Computed values

gas-phase dissociation i-C3F7I → CF3CICF3 + F, parent molecule: heptafluoro-2-iodopropane; r2SCAN-D4//ωB97X-D3(BJ) (remark: not checked against measurements); bond dissociation energy at 0 K: 4.27 eV
InGaZnO4 (amorphous, quench rate = 270 K/ps), O atom (neighbours Zn at 1.96 Å (which has 4 O), Zn at 1.97 Å (3 O), Ga at 2.11 Å (5 O), In at 2.19 Å (6 O); 3.38 Å from the defect) at an O vacancy holding one H (charge -1; as H on metal; the missing O was bonded to 1 In, 1 Ga and 2 Zn; nearest metals Ga at 1.9 Å, Zn at 2.1 Å, In at 2.3 Å, Ga at 2.4 Å and Zn at 2.5 Å); HSE06 on r2SCAN geometries (remark: such values missed their lab check; a learned potential made the glass; metals trap two of the electrons, and in HSE06 such forms are almost never as stable as charge +1); quadrupole coupling C_Q of ¹⁷O: 2.19 MHz; field-gradient asymmetry η: 0.58